transition-state theory on HSE06-D3(BJ)//r2SCAN+rVV10 run on amorphous SiO2 surface with an OH density of 4.1 nm⁻², reaction [C4H11O2Si]* + Ru(tmm)(CO)3 → [C4H11O2Si]Ru(tmm)(CO)2* + CO (Ru(tmm)(CO)3 = tricarbonyl(trimethylenemethane)ruthenium) at a full inhibitor layer of butyltrihydroxysilane (bound by Si(nBu)(OH)3 + H* → SiC4H11O2* + H2O; 2.8 per nm²), less one molecule per cell,, 1.45 nm² periodic slab, gas held at 10 Pa (remark: not checked against measurements; from a constrained structure, not a true saddle; one patch of a glass that a learned potential made; the slab has a lower form; with estimated vibrations) finished: log10 of the first-order rate constant for reaction of the adsorbed species, in s⁻¹, at 250 °C = -6.1
transition-state theory on ωB97M-V//r2SCAN+rVV10 run on amorphous Si3N4 functionalized with fluorine at 4.3 atoms/nm² and NH at 4.3 groups/nm², reaction Mo(CO)6 → MoC6O6* (in which the surface's Si-N bond parts), 1.16 nm² periodic slab, gas held at 10 Pa (remark: r2SCAN+rVV10 missed its lab check on sticking probabilities; its edge-sharing tetrahedra may be unusually reactive; one patch of a glass that a learned potential made; the slab has a lower form; with estimated vibrations) finished: log10 of the first-order rate constant for reaction of the adsorbed species, in s⁻¹, at 250 °C = -8.9